r²SCAN gives interstitial C paired with Zr substituting for Cu in copper [Fm-3m, cubic] (108-site supercell, pair separation 4.10 Å, 1 common host neighbor, C coordinated by 6 Cu) (remark: not checked against measurements) a binding energy E_b (positive values indicate an attractive interaction) of -0.011 eV.